{"formula": "Ru5RhAl6", "sg": "Cmmm", "xc": "r2SCAN", "unscreened plasma energy of free electrons [eV]": 6.53, "least unscreened plasma energy over polarisations [eV]": 6.20, "lowest plasmon [eV]": 23.23, "plasmonic quality −ε1/ε2 at 633 nm": 0.45, "sunlight absorbed by an opaque piece [%]": 34, "daylight through a 10 nm film [%]": 56}
{"formula": "HfZrTiPd4As4", "sg": "Pm", "xc": "HSE06", "calculated band gap [eV]": 0.00}
{"formula": "C20H13ClO3", "sg": "P-1", "xc": "r²SCAN+rVV10 shifted to the HSE06 gap", "refractive index at long wavelengths": 1.82, "electronic permittivity": 3.32, "refractive index at 589 nm": 1.88, "birefringence at long wavelengths": 0.257, "birefringence at 589 nm": 0.294, "Abbe number": 19}
{"formula": "C14H9BrOS", "sg": "P21", "xc": "r²SCAN+rVV10", "bulk over shear modulus": 1.96, "longitudinal sound speed [km/s]": 3.41, "transverse sound speed [km/s]": 1.88, "mean sound speed [km/s]": 2.09, "Debye temperature [K]": 285, "minimum lattice thermal conductivity [W/(m K)]": 0.83}
{"formula": "Sc5Zr4Ag", "sg": "P4/mmm", "xc": "r2SCAN", "width of hyperbolic range [eV]": 0.00, "mean interband ε2 from 800 to 2500 nm": 44}
{"formula": "YAg3Ti4O12", "sg": "Im-3", "xc": "r2SCAN", "elastic constant (C11) [GPa]": 320, "elastic constant (C12) [GPa]": 160, "elastic constant (C44) [GPa]": 97.7}
{"formula": "ScIrZn", "sg": "P-62m", "xc": "r2SCAN", "states at the Fermi level [per eV per atom]": 0.60}
{"formula": "HgGa2Cl8", "sg": "C2/m", "xc": "r²SCAN+rVV10", "formation energy [eV/atom]": -1.23}
{"formula": "ZrTeSe2", "sg": "P21/m", "xc": "r²SCAN+rVV10", "states at the Fermi level per eV per atom of its element (Zr 4d)": 0.032, "states at the Fermi level per eV per atom of its element (Te 5s)": 0.001, "states at the Fermi level per eV per atom of its element (Te 5p)": 0.10, "states at the Fermi level per eV per atom of its element (Se 4p)": 0.021}
{"formula": "Ca2Ce3PuN6", "sg": "C2/m", "xc": "r2SCAN", "magnetisation [T]": 0.37, "spin polarisation at Fermi level [%]": 99}
{"formula": "Ba2CaUO6", "sg": "P21/c", "xc": "r2SCAN", "hole mass (at 10° from the normal to the ab plane) [m_e]": 2.5, "hole mass (along b) [m_e]": 3.3, "hole mass (at 10° from a) [m_e]": 3.6}
{"formula": "CaNiSiN", "sg": "P4/nmm", "xc": "r2SCAN", "remark": "metallic, and in good metals electrons carry most of the heat", "bulk over shear modulus": 1.97, "longitudinal sound speed [km/s]": 7.11, "transverse sound speed [km/s]": 3.91, "mean sound speed [km/s]": 4.36, "Debye temperature [K]": 540, "minimum lattice thermal conductivity [W/(m K)]": 1.4}
{"formula": "Sc3Mg2Cu2", "sg": "Cmmm", "xc": "r2SCAN", "elastic constant (C44) [GPa]": 8.6, "elastic constant (C55) [GPa]": 49.5, "elastic constant (C66) [GPa]": 43.8}
{"formula": "stannite Cu2CoSnSe4", "xc": "r2SCAN", "quadrupole coupling size (Co) [MHz]": 12.0, "highest NQR line (Co) [MHz]": 2.58, "field gradient Vzz (Sn) [×10²¹ V/m²]": 1.49, "field gradient's asymmetry (Sn)": 0.06, "field gradient Vzz (Se) [×10²¹ V/m²]": 25.4, "field gradient's asymmetry (Se)": 0.18}
{"formula": "La4GeAsI2", "sg": "P2/m", "xc": "r²SCAN+rVV10", "mean Bader basin volume (La) [Å³]": 25.5, "mean Bader basin volume (Ge) [Å³]": 36.4, "mean Bader basin volume (As) [Å³]": 35.2, "mean Bader basin volume (I) [Å³]": 43.5}
{"formula": "C18H20Ag2N4O6S2", "sg": "P-1", "xc": "r²SCAN+rVV10", "volume [Å³/atom]": 9.8}
{"formula": "MgPd6Au5", "sg": "Immm", "xc": "r2SCAN", "calculated band gap [eV]": 0.00}
{"formula": "BaRhGa", "sg": "P4/nmm", "xc": "r²SCAN+rVV10", "electrons per atom (filled shells, Ga 4p)": 2.5, "band centre from the Fermi level (filled shells, Ga 4p) [eV]": -2.19}
{"formula": "Pd2P", "sg": "Pnma", "xc": "r2SCAN", "resistivity times mean free path along worst axis [×10⁻¹⁶ Ω m²]": 16.2}
{"formula": "CsK2TcBr8", "sg": "P2/m", "xc": "r²SCAN+rVV10", "nearest neighbours (Tc–Br) [Å]": 2.52, "nearest neighbours (Br–Br) [Å]": 2.95, "nearest neighbours (K–Br) [Å]": 3.21, "nearest neighbours (Cs–Br) [Å]": 3.77}
{"formula": "Ca2MgAsP", "sg": "Cmc21", "xc": "r2SCAN", "bulk modulus [GPa]": 49}
{"formula": "ordered HfGa1.5Al1.5", "sg": "Pmmm", "xc": "r2SCAN", "width of hyperbolic range [eV]": 0.00, "mean interband ε2 from 800 to 2500 nm": 39}
{"formula": "Ca2YNpN4", "sg": "P2/m", "xc": "r2SCAN", "volume [Å³/atom]": 14.8}
{"formula": "Cu4ZrSe4", "sg": "I-42m", "xc": "r2SCAN", "bulk modulus [GPa]": 67}